A neutral C interstitial in Sc3Se (space group P1) (32-atom cell) was studied in HSE06, where its density of states within about 0.4 eV of the Fermi energy equals 0.709 states/eV per atom. Sb on the Y site in hexagonal YSi₂ (yttrium disilicide) (space group #191) (1 out of 8) was studied in r2SCAN, where its lattice constant a equals 4.095 Å, its c-axis lattice parameter equals 3.994 Å, its average of the 12 shortest interatomic distances from the doping site equals 3.099 Å and its ΔV/V (per-atom volumes) equals 0.947 %. Within r2SCAN, tetragonal Co₃Pt(100) (space group #139) (3.6 Å thick) (remark: doubtful: it includes the strain energy of another functional's geometry) is found to have a surface energy per unit area of 2.21 J/m^2. Within HSE06, orthorhombic La₆Ni₄N₆SbP₃ (space group #38) is found to have a cell volume per atom of 16.0 A^3/atom.